DFT results

According to r2SCAN+rVV10, a top Ga atom (originally bonded to 3 N and 2 Cl) carrying 2 OCH3 (the surface has 2 Cl fewer) on GaN(0001) with three Cl for every four top Ga atoms (periodic surface cell, 1.05 nm² in area) (remark: a state may be metastable; the polar slab has an unscreened field) has a Bader atomic charge of Ga of 1.75 e, a total Bader charge of the ligands of -1.28 e, a Ga atom outward displacement of -0.02 Å, a shortest Ga-surface bond distance, d_min of 1.94 Å and a residual coordination number of the Ga atom to the surface of 3.
At the r2SCAN level, Ga incorporated on the Sr sublattice in Aurivillius-phase SrBi2Ta2O9 (space group Cmc2_1, no. 36) shows a gallium Bader net charge at a total defect charge of +1 of 1.90 e and a gallium Bader net charge at a total defect charge of -1 of 0.81 e.